## Sb₄Se₃SI₄ (Pm, monoclinic)
PBE+D3(BJ) results
energy of mixing from SbSeI and SbSI in the Pnma structure: 1.877 meV/atom

## Sb4SeS3I4 (Pm)
DFT (LDA) results
remark: doubtful: it includes the strain energy of another functional's geometry
energy of mixing from SbSeI and SbSI in the Pnma structure: 1.791 meV/atom